DFT results

We ran r2SCAN meta-GGA on NiSi(010)/Si(001) interface with Er substituted for Ni (impurity sheet density 0.84×10¹⁴ cm⁻²) (remark: another sort of site lies lower; an idealized interface; this method failed its lab check) and found that its segregation energy from bulk NiSi is -1.88 eV and its n-SBH shift relative to the undoped interface is -0.06 eV.
When Y_Co at the 7-fold CoSi$_2$(001)/Si(001) interface (impurity sheet density 0.84×10¹⁴ cm⁻²) is calculated with r2SCAN meta-GGA (remark: another sort of site lies lower; the contact is strongly strained; an idealized interface; this method failed its lab check), the segregation energy from bulk CoSi$_2$ is -4.72 eV.
When Ge_Si substitutional impurity at the WSi$_2$(110)∥Si(001) interface (impurity sheet density 1.12×10¹⁴ cm⁻²) is calculated with HSE06 hybrid DFT (remark: an idealized interface; the same calculation in r2SCAN failed its lab check), the segregation energy from bulk Si is -0.12 eV, the segregation energy from bulk WSi$_2$ is -0.83 eV, the ΔE for impurity transfer (bulk Si → bulk WSi$_2$) is 0.71 eV and the n-SBH shift relative to the undoped interface is -0.01 eV.
When C impurity on the As site at the Pd(001)/GaAs(001) interface (impurity sheet density 0.78×10¹⁴ cm⁻²) is calculated with r2SCAN meta-GGA (remark: the reference site may not be converged; an idealized interface; this method failed its lab check on Si and Ge), the segregation energy from bulk GaAs is -0.63 eV.
We ran r2SCAN meta-GGA on substitutional P on Ge or Si sites at the Si$_{0.5}$Ge$_{0.5}$/Ge(001) interface (impurity sheet density 0.78×10¹⁴ cm⁻²) (remark: the alloy is an ordered stand-in) and found that its segregation energy from bulk Ge is -0.15 eV and its segregation energy from bulk Si$_{0.5}$Ge$_{0.5}$ is 0.08 eV.
When interfacial boron impurity on silicon lattice sites, CoSi$_2$(110) on Si(110) (impurity sheet density 0.8×10¹⁴ cm⁻²) is calculated with r2SCAN meta-GGA (remark: another sort of site lies lower; the contact is strongly strained; the reference site may not be converged; an idealized interface; this method failed its lab check), the segregation energy from bulk Si is -0.53 eV and the segregation energy from bulk CoSi$_2$ is -1.38 eV.
When C_Si substitutional impurity at the TiSi(001)∥Si(111) interface (impurity sheet density 0.49×10¹⁴ cm⁻²) is calculated with r2SCAN meta-GGA (remark: another sort of site lies lower; the contact is strongly strained; an idealized interface; this method failed its lab check), the segregation energy from bulk Si is -0.50 eV and the segregation energy from bulk TiSi is -1.61 eV.
When Bi segregated on the Si site at the C49-TiSi$_2$(131)/Si(111) contact interface (impurity sheet density 1.3×10¹⁴ cm⁻²) is calculated with HSE06 hybrid DFT (remark: the reference site may not be converged; an idealized interface; the same calculation in r2SCAN failed its lab check), the segregation energy from bulk Si is -1.24 eV, the interface segregation energy relative to bulk C49-TiSi$_2$ is -2.42 eV and the impurity energy difference between bulk C49-TiSi$_2$ and bulk Si, E(C49-TiSi$_2$) − E(Si) is 1.18 eV.
We ran r2SCAN meta-GGA on interstitial H at the SiO$_2$/Si$_{0.5}$Ge$_{0.5}$(001) interface (impurity sheet density 0.81×10¹⁴ cm⁻²) (remark: another sort of site lies lower; a nearly equal site gives another shift; an idealized interface; this method failed its lab check) and found that its segregation energy from bulk Si$_{0.5}$Ge$_{0.5}$ is -0.23 eV and its ΔV$_{dopant}$ (electron energy, SiO$_2$ − Si$_{0.5}$Ge$_{0.5}$) is -0.10 eV.
When Al_Si substitutional impurity at the ZrSi$_2$(010)∥Si(001) interface (impurity sheet density 0.42×10¹⁴ cm⁻²) is calculated with r2SCAN meta-GGA (remark: the contact is strongly strained; an idealized interface; this method failed its lab check), the segregation energy from bulk Si is -1.11 eV and the segregation energy from bulk ZrSi$_2$ is -0.03 eV.
When Cd in place of Ga or In at the interface of In0.25Ga0.75As on GaAs(001) (0.78×10¹⁴ per cm²) is calculated with r2SCAN meta-GGA, the segregation energy from bulk GaAs is -0.16 eV and the segregation energy from bulk In$_{0.25}$Ga$_{0.75}$As is 0.07 eV.
When Al impurity at the In site of the TiN(001)/InP(001) heterointerface (impurity sheet density 1.43×10¹⁴ cm⁻²) is calculated with r2SCAN meta-GGA (remark: an idealized interface; this method failed its lab check on Si and Ge), the segregation energy from bulk InP is -0.20 eV.
When substitutional Bi on Ge or Si sites at the Si$_{0.5}$Ge$_{0.5}$/Si(111) interface (impurity sheet density 1.95×10¹⁴ cm⁻²) is calculated with HSE06 hybrid DFT (remark: the alloy is an ordered stand-in), the segregation energy from bulk Si is -0.01 eV, the segregation energy from bulk Si$_{0.5}$Ge$_{0.5}$ is -0.07 eV and the ΔE for impurity transfer (bulk Si → bulk Si$_{0.5}$Ge$_{0.5}$) is 0.06 eV.
We ran HSE06 hybrid DFT on SiO$_2$/Si(111) graded interface with Ga substituted for Si (impurity sheet density 1.95×10¹⁴ cm⁻²) (remark: an idealized interface; this method failed its lab check) and found that its segregation energy from bulk Si is -0.06 eV.
We ran r2SCAN meta-GGA on Be in place of Ga at the interface of Pd(001) on GaAs(001) (1.56×10¹⁴ per cm²) (remark: a nearly equal site gives another shift; the reference site may not be converged; a lone dopant may differ; an idealized interface; this method failed its lab check on Si and Ge) and found that its segregation energy from bulk GaAs is -0.46 eV.
We ran r2SCAN meta-GGA on Mg_Al or Mg_Ga at the Al$_{0.5}$Ga$_{0.5}$As/GaAs(001) interface (impurity sheet density 1.56×10¹⁴ cm⁻²) and found that its segregation energy from bulk GaAs is 0.01 eV, its segregation energy from bulk Al$_{0.5}$Ga$_{0.5}$As is -0.03 eV and its partition energy E$_{part}$ (in Al$_{0.5}$Ga$_{0.5}$As − in GaAs) is 0.04 eV.
We ran r2SCAN meta-GGA on Sb in place of Si at the interface of NiSi(001) on Si(001) (1.12×10¹⁴ per cm²) (remark: the contact is strongly strained; the reference site may not be converged; a lone dopant may differ; an idealized interface; this method failed its lab check) and found that its segregation energy from bulk Si is -1.23 eV, its segregation energy from bulk NiSi is -1.65 eV and its ΔE for impurity transfer (bulk Si → bulk NiSi) is 0.43 eV.
When Mg_Ga or Mg_In at the In$_{0.25}$Ga$_{0.75}$As/GaAs(001) interface (impurity sheet density 1.56×10¹⁴ cm⁻²) is calculated with HSE06 hybrid DFT, the segregation energy from bulk GaAs is -0.24 eV, the segregation energy from bulk In$_{0.25}$Ga$_{0.75}$As is 0.05 eV and the partition energy E$_{part}$ (in In$_{0.25}$Ga$_{0.75}$As − in GaAs) is -0.29 eV.
When interstitial oxygen at the interface of silicon grown on (001)-oriented Si$_{0.75}$Ge$_{0.25}$ (impurity sheet density 1.66×10¹⁴ cm⁻²) is calculated with HSE06 hybrid DFT (remark: the alloy is an ordered stand-in; a nearly equal site gives another shift), the segregation energy from bulk Si$_{0.75}$Ge$_{0.25}$ is 0.01 eV, the segregation energy from bulk Si is -0.03 eV, the dopant energy in bulk Si relative to bulk Si$_{0.75}$Ge$_{0.25}$ is 0.05 eV and the change in the band offsets of Si relative to Si$_{0.75}$Ge$_{0.25}$ is -0.07 eV.
When the In$_{0.25}$Ga$_{0.75}$As/GaAs(001) heterojunction with an interfacial C_As defect (impurity sheet density 0.78×10¹⁴ cm⁻²) is calculated with r2SCAN meta-GGA, the segregation energy from bulk GaAs is -0.10 eV and the segregation energy from bulk In$_{0.25}$Ga$_{0.75}$As is 0.03 eV.
When 4H-SiC(0001)/TiC(111) heterointerface with As atoms occupying Si sites (impurity sheet density 0.76×10¹⁴ cm⁻²) is calculated with r2SCAN meta-GGA (remark: the reference site may not be converged; an idealized interface; this method failed its lab check on Si and Ge), the E$_{interface}$ − E$_{bulk}$(4H-SiC) of the dopant is -1.75 eV.
We ran r2SCAN meta-GGA on Sb_As or Sb_P at the In$_{0.5}$Al$_{0.5}$As/InP(001) interface (impurity sheet density 0.72×10¹⁴ cm⁻²) and found that its segregation energy from bulk InP is -0.02 eV, its segregation energy from bulk In$_{0.5}$Al$_{0.5}$As is -0.09 eV and its band offset shift (In$_{0.5}$Al$_{0.5}$As − InP) is 0.00 eV.
When interfacial arsenic impurity on silicon lattice sites, CoSi$_2$(110) on Si(110) (impurity sheet density 1.59×10¹⁴ cm⁻²) is calculated with HSE06 hybrid DFT (remark: the contact is strongly strained; an idealized interface; the same calculation in r2SCAN failed its lab check), the segregation energy from bulk Si is -0.68 eV, the segregation energy from bulk CoSi$_2$ is -0.58 eV and the ΔE for impurity transfer (bulk Si → bulk CoSi$_2$) is -0.09 eV.
When the hydrogen interstitial defect at the interface formed by Si$_{0.5}$Ge$_{0.5}$ on the (111) face of silicon (impurity sheet density 1.95×10¹⁴ cm⁻²) is calculated with r2SCAN meta-GGA (remark: the alloy is an ordered stand-in), the segregation energy from bulk Si is 0.01 eV, the segregation energy from bulk Si$_{0.5}$Ge$_{0.5}$ is -0.02 eV and the ΔE for impurity transfer (bulk Si → bulk Si$_{0.5}$Ge$_{0.5}$) is 0.03 eV.
We ran r2SCAN meta-GGA on Se in place of Ge at the interface of NiGe(212) on Ge(001) (0.78×10¹⁴ per cm²) (remark: the contact is strongly strained; the reference site may not be converged; an idealized interface; this method failed its lab check) and found that its segregation energy from bulk Ge is -1.71 eV and its segregation energy from bulk NiGe is -0.68 eV.
We ran r2SCAN meta-GGA on W in place of Ni at the interface of NiSi(010) on Si(001) (1.69×10¹⁴ per cm²) (remark: an idealized interface; this method failed its lab check) and found that its segregation energy from bulk NiSi is -0.61 eV and its n-SBH shift relative to the undoped interface is 0.04 eV.
We ran r2SCAN meta-GGA on Sn in place of Si at the interface of NiSi(101) on Si(111) (0.97×10¹⁴ per cm²) (remark: an idealized interface; this method failed its lab check) and found that its segregation energy from bulk Si is -0.49 eV, its segregation energy from bulk NiSi is -1.10 eV and its n-SBH shift relative to the undoped interface is -0.02 eV.
When Co in place of Pt at the interface of PtSi(001) on Si(001) (0.84×10¹⁴ per cm²) is calculated with HSE06 hybrid DFT (remark: an idealized interface; the same calculation in r2SCAN failed its lab check), the segregation energy from bulk PtSi is 0.38 eV and the n-SBH shift relative to the undoped interface is -0.02 eV.
We ran r2SCAN meta-GGA on interstitial Cl at the Er$_3$Si$_5$(11-21)/Si(001) interface (impurity sheet density 0.42×10¹⁴ cm⁻²) (remark: another sort of site lies lower; a nearly equal site gives another shift; an idealized interface; this method failed its lab check) and found that its segregation energy from bulk Si is -3.63 eV, its segregation energy from bulk Er$_3$Si$_5$ is -2.08 eV and its n-SBH shift relative to the undoped interface is -0.09 eV.
When P_Si substitutional impurity at the NiSi(100)∥Si(111) interface (impurity sheet density 0.65×10¹⁴ cm⁻²) is calculated with r2SCAN meta-GGA (remark: the contact is strongly strained; the reference site may not be converged; an idealized interface; this method failed its lab check), the segregation energy from bulk Si is -0.64 eV and the segregation energy from bulk NiSi is -0.48 eV.
When interstitial O at the NiSi(101)/Si(111) interface (impurity sheet density 1.95×10¹⁴ cm⁻²) is calculated with HSE06 hybrid DFT (remark: another sort of site lies lower; an idealized interface; the same calculation in r2SCAN failed its lab check), the segregation energy from bulk Si is -0.58 eV, the segregation energy from bulk NiSi is -3.15 eV, the ΔE for impurity transfer (bulk Si → bulk NiSi) is 2.58 eV and the n-SBH shift relative to the undoped interface is 0.00 eV.
We ran r2SCAN meta-GGA on the In$_{0.25}$Ga$_{0.75}$N/GaN(0001) heterojunction with an interfacial As_N defect (impurity sheet density 0.71×10¹⁴ cm⁻²) and found that its segregation energy from bulk GaN is -0.58 eV, its segregation energy from bulk In$_{0.25}$Ga$_{0.75}$N is -0.07 eV and its band offset shift (In$_{0.25}$Ga$_{0.75}$N − GaN) is -0.04 eV.